Computed values

* V_O–F complex near the a-Al2O3/a-InGaZnO4 interface, z = 6.4 Å into amorphous InGaZnO4, with z = 0 at interface 1: HSE06 (remark: one site in one model; the defect moves or rebonds away from this site; a lower structure may be missing; includes a wider rearrangement of the stack; not checked against measurements) binding energy (positive if bound) relative to interstitial F 6.3 Å into the amorphous InGaZnO4, Fermi level at the CBM of amorphous InGaZnO4 0.62 eV